DFT results

r2SCAN meta-GGA predicts that tetragonal Zn4YSr3 (P4/mmm) has a permittivity at 633 nm (ε1) of -5.2 and a permittivity at 633 nm (ε2) of 11.
r2SCAN meta-GGA gives monoclinic Au2ZnF12 (C2/c) a gap slope with pressure of 10.5 meV/GPa, a calculated gap slope with log volume of -0.31 eV, a calculated least direct gap slope with log volume of -0.31 eV and a hydrostatic bulk modulus of 29.2 GPa.
r2SCAN meta-GGA predicts that tetragonal Rb2BaPt2C8N8 (P4/mmm) has an electrons per atom (filled shells, C 2p) of 2.6, a band centre from the valence band top (filled shells, C 2p) of -4.01 eV, an electrons per atom (filled shells, N 2p) of 3.7 and a band centre from the valence band top (filled shells, N 2p) of -3.21 eV.
r2SCAN+rVV10 predicts that rhombohedral Np3ScK4Se8 (R-3m) has a volume of 29.2 Å³/atom.
r2SCAN meta-GGA predicts that monoclinic BiAuPd4 (C2/m) has a permittivity at 633 nm (ε1) of -9.3 and a permittivity at 633 nm (ε2) of 18.
r2SCAN+U+rVV10 gives tetragonal VCs2I2Br4 (I4/mmm) a magnetisation of 0.036 T.
r2SCAN+U shifted to the HSE06 gap gives monoclinic WSrF5 (C2/c) an onset of direct absorption at 1 per μm of 4.78 eV, a calculated onset above band gap of 1.63 eV, an onset of direct absorption at 10 per μm of 8.13 eV, a direct absorption at 589 nm of 0.00 per μm and an efficiency of an ideal solar cell 0.5 μm thick by direct absorption of 0.0 %.
r2SCAN meta-GGA predicts that orthorhombic RuCo2Zr6 (Immm) has a volume of 18.9 Å³/atom.
r2SCAN meta-GGA gives monoclinic ordered Rb0.5Li1.5Se (C2/m) a volume of 23.4 Å³/atom.
r2SCAN+U gives tetragonal PuThNa2F8 (I-4m2) a nearest neighbours (Th–F) of 2.35 Å, a nearest neighbours (Na–F) of 2.46 Å and a nearest neighbours (Pu–F) of 2.50 Å.
r2SCAN meta-GGA gives triclinic BeRb4O3 (P-1) a mean Bader charge (Rb) of 0.79 e, a mean Bader charge (Be) of 1.72 e and a mean Bader charge (O) of -1.63 e.
r2SCAN meta-GGA predicts that tetragonal Ho4Si2O7S3 (I41/amd) has a hole mass (in the ab plane) of 2.4 m_e and a hole mass (along c) of 2.1 m_e.
r2SCAN meta-GGA predicts that monoclinic Sc2RaF8 (C2) has an electron density of states mass of 17 m_e, an effective density of conduction states at 300 K of 1.7e+21 per cm³, a distance to the next conduction band of 0.03 eV, a hole mass of 14 m_e, a hole density of states mass of 13 m_e and an effective density of valence states at 300 K of 1.2e+21 per cm³.
r2SCAN meta-GGA gives CrPd2Au (P4/mmm) a log moment slope with log volume of 0.43 and a hydrostatic bulk modulus of 159 GPa.
r2SCAN meta-GGA gives hexagonal Sn2GaZr6 (P-62m) a volume of 22.3 Å³/atom.
r2SCAN meta-GGA gives Ba2Ni5Si4 (C2/m) a width of hyperbolic range of 0.00 eV and a mean interband ε2 from 800 to 2500 nm of 27.
r2SCAN shifted to the HSE06 gap gives rhombohedral NbBiBa2O6 (R-3) a refractive index at 589 nm (across c) of 2.36 and a refractive index at 589 nm (along c) of 2.34.
r2SCAN+rVV10 gives triclinic NpH3CPO5 (P-1) an elastic constant (C44) of 17.5 GPa, an elastic constant (C55) of 12.0 GPa, an elastic constant (C66) of 9.9 GPa, an elastic constant (C14) of -3.1 GPa, an elastic constant (C15) of -1.0 GPa and an elastic constant (C16) of 4.7 GPa.
r2SCAN meta-GGA gives cubic InPt4La (F-43m) an electrons per atom (filled shells, La 5d) of 2.3, a band centre from the Fermi level (filled shells, La 5d) of -3.67 eV, an electrons per atom (filled shells, La 4f) of 0.3, a band centre from the Fermi level (filled shells, La 4f) of -2.29 eV, an electrons per atom (filled shells, Pt 5d) of 8.9 and a band centre from the Fermi level (filled shells, Pt 5d) of -3.42 eV.
r2SCAN meta-GGA gives trigonal TaGa5La3O14 (P321) a width of hyperbolic range of 0.46 eV and a mean interband ε2 from 800 to 2500 nm of 2.2.
r2SCAN+rVV10 predicts that C13H10CdFNO5 (P-1) has a bulk modulus of 16 GPa.
r2SCAN meta-GGA predicts that orthorhombic Zn2MgO3 (Imm2) has an electron effective mass of 0.28 m_e.
r2SCAN meta-GGA predicts that orthorhombic CuIrSr (Imma) has a unscreened plasma energy of free electrons of 3.86 eV, a least unscreened plasma energy over polarisations of 2.82 eV, a lowest plasmon of 12.14 eV, a plasmonic quality −ε1/ε2 at 633 nm of 0.09, a sunlight absorbed by an opaque piece of 43 % and a daylight through a 10 nm film of 25 %.
r2SCAN+rVV10 gives In2UI8 (C2/m) an electrons per atom (filled shells, I 5p) of 5.2 and a band centre from the valence band top (filled shells, I 5p) of -1.76 eV.